Simulation summary

With PET-OMat-S (machine-learned potential), we obtain for A15 Ta3Sn (biaxial ε∥ = -1.2%, (001) plane) an energy relative to the unstrained cell of 3.955 meV/atom and a mean in-plane stress, positive in tension of -3.230 GPa.
With HSE06, we obtain for MgBeSn2P2As2 [P1] a formation energy of -0.31 eV/atom.
Calculations on TaRh2 [Cmmm] (+1.6% biaxial strain in the (001) plane, other dimensions held) with PBEsol (remark: without LO-TO splitting) yield a highest zone-center phonon frequency of 223 cm-1.
Calculations on antiperovskite Sc3InN [Pm-3m] (-3.6% uniaxial strain along [110], other dimensions held) with optB88-vdW yield a lowest optical phonon at the zone centre (negative if imaginary) of 149.0 cm⁻¹.